monoclinic Cr5MoV (P2_1/m)
functional: BEEF-vdW
density of states within about 0.4 eV of the Fermi level: 0.707 states/eV per atom
energy of mixing from VMo6 and VCr6 in the R-3m structure: 35.78 meV/atom

zinc-blende AlAs (F-43m), (110) surface, 12.1 Å film
functional: PBE0@PBE
calculated band gap: 2.33 eV
experiment: bulk AlAs (F-43m): band gap 2.17 eV (300 K)

hexagonal Co6Ge2Si (P-62m), Al_Ge defect, 1 out of 6
functional: r2SCAN+rVV10
remark: doubtful: it includes the strain energy of another functional's geometry
substitution energy: -0.61 eV

ilmenite-type ZnTiO3 (R-3)
functional: PBE0
calculated widest gap near the Fermi level: 5.526 eV
calculated gap between filled and empty levels: 5.526 eV
experiment: band gap 3.1 eV

MgCd3S2Se2 (R3m), (11-20) surface, 10.5 Å film
functional: r²SCAN
surface energy: 0.43 J/m²

(110)-oriented cubic BiCuZn surface (F-43m), film thickness 10.9 Å
functional: HSE
calculated band gap: 0.00 eV

(110)-oriented orthorhombic GeNi2SiTa2 surface (Pmc2_1), film thickness 9.8 Å
functional: rev-vdW-DF2
remark: doubtful: it includes the strain energy of another functional's geometry
surface energy: 2.74 J/m²

Zr5Se4 (I4/m)
functional: MACE-MPA-0 (machine-learned potential)
volume: 22.4 Å³ per atom